{"compound": "CsCl-type RbBr", "space_group": "Pm-3m", "system": "(110) surface, 17.3 Å film", "method": "PBE+D3", "electron affinity [eV]": 1.51}